First-principles data

MoOF4 adsorbed on Mo(111) was studied in rev-vdW-DF2 (remark: some starts fell apart, so it may be short-lived), where its shortest bond from adsorbate Mo to surface Mo equals 2.69 Å, its minimum bond length from adsorbed-species fluorine to surface molybdenum equals 2.02 Å, its minimum bond length from adsorbed-species oxygen to surface molybdenum equals 2.03 Å, its maximum Mo-F bond length within the adsorbate equals 2.18 Å and its intra-adsorbate Mo–O bond length equals 2.02 Å.

Within HSE06, a Si vacancy defect in zincblende SiGe (ordered phase of the alloy, minimum-energy defect configuration at each q) (remark: the spin is unsure; not checked against measurements) is found to have an acceptor ionization energy (0/-) of 0.49 eV, a pressure coefficient of the (0/-1) transition level relative to the valence band maximum of 38 meV/GPa and a linear pressure coefficient of E_CBM − ε(0/-1) of -55 meV/GPa.

A C atom (bonded to H and 2 N) of intact adsorbed imidazole on Cu(111) (clean surface) (adsorbate coverage of 1.14 per nm²) was studied in PBEsol ΔSCF on r2SCAN+rVV10 geometries (remark: not checked against measurements), where its core-level C 1s binding-energy shift (relative to C bonded to H and 2 N in gaseous imidazole, after adding the adsorbate-free surface's work function) equals -0.61 eV.

the reaction Al(CH3)I* → Al(CH3)* + I* on Al-terminated Al3Ti(110) was studied in r2SCAN+rVV10//rev-vdW-DF2 (remark: the same calculation in rev-vdW-DF2 missed its lab check; the top lies below the separated reactants or products), where its intrinsic activation energy of the surface step, from the adsorbed reactant equals 0.05 eV.

Substitutional vanadium in Si (silicon) (using elemental reference phases for the atomic chemical potentials) was studied in rev-vdW-DF2 with HSE06 band edges (remark: not checked against measurements), where its energy of defect formation with the Fermi level at the gap centre equals 2.81 eV and its defect charge state q (EF at midgap) equals -1 e.

Within ωB97X-D3(BJ), the reactant-side complex on the gas-phase pathway from MoCl5 + Si(OH)(OSiH3)3 to Mo(OSi(OSiH3)3)Cl4 + HCl (doublet; second reactant: a molecular model of a lone silanol; surface modeled: silica) is found to have a d(H–Cl) for the bond formed by the reaction of 2.76 Å and a H-Cl Mayer bond order (bond formed by the reaction) of 0.00.

The reaction HCOOH → O2CH* + H* (by O-H scission, opening one of the surface's Si-O bonds) on methylated amorphous SiO2 (a model of SiOCH), with 2.8 Si-CH3 and 1.4 OH per nm² (1.45 nm² cell, gas at 10 Pa) was studied in transition-state theory on r2SCAN+rVV10 (remark: this method missed its lab check on sticking probabilities; one patch of a glass that a learned potential made; the slab may have a lower form; with estimated vibrations), where its log10 of the forward prefactor in s⁻¹ at 250 °C, with the adsorbed state as the initial state equals 11.4 and its log10 of the forward rate constant from the adsorbed state (s⁻¹) at 250 °C equals -4.4.

Within r2SCAN+rVV10, the reaction B-C + HF → B-F + H-C of one molecule with one B-C bond in H-containing amorphous SiBCN (8 at.% H, simulated as Si28B24N54C8H10) (at one 1.61 Å bond taken as typical, where the attacked boron bonds to 2 N and 1 C and the departing carbon to 1 B and 3 Si, making angles of 102°, 110° and 132° with the bond) (remark: barely checked against measurements; the glass is a bond-switching model; this glass's gap and easiest reactions may be those of defects; probably about 0.2 eV too low, to judge by coupled cluster on molecules) is found to have a relative TS energy ΔETS (w.r.t. the gas-phase reactant and guest-free glass) of 1.27 eV and a barrier to reaction from the molecule's energetically most favourable state beside the bond of 2.00 eV.

Within r2SCAN, an O atom (bonded to 1 In and 2 Ga; to 1 In, 2 Ga and 1 Zn without the defect; 2.42 Å from the defect) at an O vacancy (charge 0; the missing O was bonded to 1 In and 2 Ga; nearest metals Ga at 1.7 Å, In at 1.9 Å, Ga at 2.4 Å, In at 3.3 Å and Ga at 3.4 Å) in amorphous InGaZnO4 (cooled at 3 K/ps) (remark: such values missed their lab check; a learned potential made the glass) is found to have an electric quadrupole coupling constant C_Q of the O-17 nucleus of 3.90 MHz and an EFG asymmetry parameter η of 0.61.

Within r2SCAN+rVV10, SrTiO3 in the perovskite structure with 1 H_i and 1 Ti-site Sc per 8 f.u. (lowest-energy config. found, stress σ = 0, s.g. P1) (remark: not checked against measurements) is found to have an effective co-ordination number of titanium of 5.6, a maximum Ti displacement from the ideal position of 0.20 Å, an average bond length dav of Sc of 2.076 Å, a minimum bond length around Sc of 2.049 Å, an effective co-ordination number of scandium of 6 and a maximum Sc displacement from the ideal position of 0.06 Å.

The ligand transfer F* + BCl3 → Cl* + BFCl2, which hands Cl to a top Hf atom (originally bonded to 5 F and 3 O; already with 2 Cl in place of as many F; already 2.8 Å from its original site) on F-covered monoclinic HfO2(-111), 18.3 F atoms/nm² (periodic surface cell, 1.31 nm² in area) was studied in rev-vdW-DF2//r2SCAN+rVV10 (remark: r2SCAN+rVV10 missed its lab check on barriers; a higher saddle may lie on the way; other bonds change too; the saddle covers only a later part of the step; the starting surface has a lower form; the surface is metastable, as it has a lower form), where its transition state energy with respect to the separated reactants equals -0.32 eV.

Within HSE06 on r2SCAN geometries, an O atom (neighbours Ga at 1.83 Å (which has 3 O), Zn at 1.94 Å (4 O), Zn at 1.97 Å (4 O); 2.73 Å from the defect) at an O vacancy (charge +1; the missing O was bonded to 1 In, 1 Ga and 2 Zn; nearest metals Zn at 1.8 Å, Ga at 1.9 Å, In at 2.2 Å, Zn at 2.4 Å and In at 3.4 Å) in amorphous oxide with a metal composition of In:Ga:Zn = 1:1:2 (remark: a learned potential made the glass; it may ionize in a larger cell; this form is never the stable one in HSE06) is found to have a site-projected s spin magnetisation (PAW sphere) of 0.006 electrons and a p-projected spin density integrated over the atomic PAW sphere of 0.056 electrons.

a self-adatom on bcc W(110) (supercell enlarged to 126 sites, unreconstructed) was studied in RPBE (remark: the same calculation in r2SCAN missed its lab check), where its energy barrier to migration parallel to [001] equals 0.89 eV and its migration barrier perpendicular to [001] equals 0.89 eV.

Within binary-encounter-Bethe (BEB) theory on Hartree-Fock orbitals with an ωB97M-V threshold, gaseous Ni(CO)2(CNMe) (name: dicarbonyl(methyl isocyanide)nickel) (remark: not checked against measurements; its ionization threshold is unsure; Hartree-Fock's electronic state may differ from DFT's) is found to have a maximum total EI cross section of 14.2 Å² and a peak position of the electron-impact ionization cross section of 100 eV.

tetragonal P42/nmc ZrO2 with Sr substituting 3.12% of the cation sites and charge-compensating vacancies on 1.56% of the O sites (polar-phase (111) in-plane lattice, ε∥ = -1%, this phase in its lowest-energy epitaxial orientation, single quasirandom Zr31SrO63 supercell) was studied in r2SCAN+rVV10, where its ECN(Sr) equals 6.9, its average first-shell bond length of Sr equals 2.442 Å, its ECN(Zr) equals 6.6, its average first-shell bond length of Zr equals 2.151 Å, its ECN(O) equals 3.3 and its average first-shell bond length of O equals 2.154 Å.

an isolated pair of neutral Mg and Pt atoms (lowest electronic state found, positive if the Pt end is positive) was studied in scalar-relativistic r2SCAN, where its dipole moment with the atoms 0.25 Å apart equals -1.41 D, its dipole moment with the atoms 0.3 Å apart equals -2.78 D, its dipole moment with the atoms 0.35 Å apart equals -2.69 D, its dipole moment with the atoms 0.4 Å apart equals -0.89 D, its dipole moment with the atoms 0.45 Å apart equals 3.53 D and its dipole moment with the atoms 0.5 Å apart equals 1.03 D.

surface dissociation of adsorbed Si2 to 2 adsorbed Si atoms on the aluminum-terminated (100) facet of RuAl was studied in optB88-vdW//rev-vdW-DF2 (remark: the same calculation in rev-vdW-DF2 missed its lab check), where its intrinsic activation energy of the surface step, from the adsorbed reactant equals 0.73 eV.

Within PBEsol, rutile-type TiO2 with 1 Al and 1 P substituted on the Ti sublattice per 16-formula-unit cell (lowest-energy configuration in the search, zero-stress geometry, symmetry P1, a ≤ b along the parent rutile axes) (remark: not checked against measurements; the rutile cell can't hold a distortion that may lower it) is found to have a unit cell parameter a of 4.618 Å, a lattice constant b of 4.639 Å, a c-axis length of 2.920 Å, a formula unit volume Vfu of 31.27 Å3 and a largest cell-angle deviation Δθ_max from 90° of 0.7 °.

the Ti–Br pair (neutral atoms, isolated) (vs. Ecm, classical scattering on the repulsive part of V(r), lowest state found) was studied in scalar-relativistic CCSD(T) (remark: not checked against measurements), where its momentum-transfer cross section at 100 eV equals 4.06 Å², its momentum-transfer cross section at 300 eV equals 2.44 Å² and its momentum-transfer cross section at 1000 eV equals 1.21 Å².

A defect pair of a substitutional Cd impurity at the In site and a substitutional O impurity at the P site in InP (indium phosphide) (charge 0, C3v symmetry, local vibrational mode: the 2nd highest of 2, in a phonon gap) was studied in HSE06 at r2SCAN's lattice (remark: its lab check passed, but had no case like this; the structure may be metastable in r2SCAN), where its harmonic frequency calculated in the 64-atom host supercell with one k-point equals 249 cm-1.

the gas-phase dissociative ionization e⁻ + MoCp(NH2)2 → MoCp(NH2) + NH2⁺ + 2 e⁻ was studied in PBE0-D3(BJ)//ωB97X-D3(BJ) (remark: not checked against measurements; a ground state's spin is unsure), where its thermodynamic threshold energy at 0 K equals 14.22 eV.

Within r2SCAN+rVV10, polar orthorhombic (Pca21) HfO2 with Sr on 6.25% of the cation sites and compensating vacancies on 3.12% of the O sites (stress-free, one quasi-random Hf30Sr2O62 cell) is found to have an average low-frequency dielectric constant at constant strain of 21.2, a static dielectric constant along the long a axis at fixed strain of 19.5, an ε22(0), electronic plus ionic, at fixed strain of 21.6 and an ε33^S (static, polar axis c) of 22.5.

Within r2SCAN+rVV10, the reaction Si-C + NH3 → Si-NH2 + H-C of one molecule with one Si-C bond in amorphous silicon oxycarbide with 9% C and no H (modelled as Si42C10O64) (at one 1.94 Å bond picked for a low transition state, with the attacked Si bonded to 3 O and 1 C, and the leaving C to 4 Si at angles of 106°, 110° and 114° to the bond, at the transition state) (remark: the glass is a bond-switching model) is found to have a partial-Hessian imaginary frequency (remaining host atoms fixed) of 321 cm-1, a distance of the departing carbon atom from the attacked silicon atom of 3.25 Å, a Si···N separation of the attacked centre and the guest molecule's N of 1.78 Å, a separation of the migrating hydrogen from the molecule-derived nitrogen of 1.17 Å and a r(leaving C···transferred H) of 1.58 Å.

gaseous SnMe3(vinyl)⁺ (doublet, cation of: trimethyl(vinyl)tin) was studied in ωB97X-D3(BJ), where its Sn partial atomic charge (Hirshfeld) equals 0.66 e, its least positive Hirshfeld (stockholder) charge on one coordinated methyl group equals 0.01 e, its most positive Hirshfeld ligand charge q(CH3) equals 0.27 e, its Hirshfeld charge of the vinyl ligand equals 0.05 e, its Sn Hirshfeld spin population equals 0.14 and its minimum Hirshfeld spin population on a single methyl ligand equals 0.03.

Within HSE06 on r2SCAN+rVV10 geometries, an O vacancy at the 180° domain boundary on the (100) plane in polar Pca2₁ Hf0.5Zr0.5O2 (with the tetragonal pattern reversed and the polar layers in register, cations ordered in planes that alternate along c, charge 0, defect at (0.25, 0.75, 0.25) of the non-polar parent's cell, 3-fold O site, one defect per 51 Å² of wall) (remark: not checked against measurements; the two domains differ here, though by symmetry they shouldn't; the wall doesn't stay at some places; the wall slides freely from some places) is found to have a defect–domain-wall binding energy (positive = attractive) of 0.300 eV.

Within r2SCAN+rVV10, wurtzite AlN co-doped with Sr (8.33% of cation sites) and Hf (8.33% of cation sites) (zero external stress, random alloy modelled by one Al40Sr4Hf4N48 SQS, no domain walls) (remark: not checked against measurements) is found to have a piezoelectric constant e33 of 1.48 C/m2, a piezoelectric constant e31 of -0.58 C/m2, a piezoelectric constant e15 of -0.38 C/m2 and an effective piezoelectric stress coefficient e31,f of a clamped film of -1.14 C/m2.

The reaction Zr(NMe2)* + 3 F* → Zr vacancy + ZrF3(NMe2)(g) at a top Zr atom (originally bonded to 6 F) on (100)-oriented β-ZrF4 surface (periodic surface cell, 1.54 nm² in area) was studied in RPBE//r2SCAN+rVV10 (remark: not checked against measurements), where its desorption energy of the volatile etch product equals 0.73 eV.

N2H4(ads) on Ru(0001) precovered with cyclopentadienyl (Cp) groups at 1.3 per nm² (slab area 1.59 × 10⁻¹⁴ cm² per cell) was studied in rev-vdW-DF2 (remark: this method missed its lab check on clean surfaces; the clean surface's cell may differ in width), where its coverage-induced change in adsorption energy from the clean surface (positive if weaker) equals 0.29 eV.

Within PBEsol on HSE06 geometries, a defect pair of a substitutional Mg impurity at the Ga site and a Ga vacancy defect in GaN (gallium nitride) (charge -1, spin 3/2, about C1 symmetry, nucleus: Ga with 4 N at 1.89 to 1.97 Å, 1.89 Å from the atom with the most spin) (remark: the isotropic part lacks core polarization) is found to have a ⁶⁹Ga isotropic hyperfine coupling of -32.8 MHz and a ⁶⁹Ga anisotropic hyperfine parameter b (A∥ = a + 2b) of 0.47 MHz.

the gas-phase EI fragmentation pathway NH2Cl + e⁻ → NH2 + Cl⁺ + 2e⁻ was studied in r2SCAN-D4//ωB97X-D3(BJ) (remark: not checked against measurements), where its thermodynamic threshold energy at 0 K equals 15.48 eV.

Within HSE06+D3(BJ), a onefold-coordinated O atom bonded to a single Al near the interface of amorphous Al2O3 on monolayer WSe2 (1.0 Å into the a-Al2O3 from interface 2) (remark: one site in one model; a nearby site is lower; a lower state of another sort isn't counted; the defect moves or rebonds away from this site; not converged with the cell's size; this method missed its lab check) is found to have an effective correlation energy U_eff at charge state 0 of -0.47 eV.

Within r2SCAN+rVV10, B-substituted Al0.75Sc0.25N in the layered hexagonal phase, kept flat, with B at 8.33% cation-site occupancy (epitaxially strained to the (0001) plane of the wurtzite phase at 0% biaxial strain, single Al32Sc12B4N48 SQS) is found to have an ECN(N) of 3.1 and an average first-shell bond length of N of 1.817 Å.